First-principles data

Calculations on AgCaCl<sub>6</sub>NaPb [R3] with r²SCAN+rVV10 yield a mixing enthalpy with respect to R3 Na<sub>2</sub>CaPbCl<sub>6</sub> and R3 Ag<sub>2</sub>CaPbCl<sub>6</sub> of 2.136 meV atom⁻¹.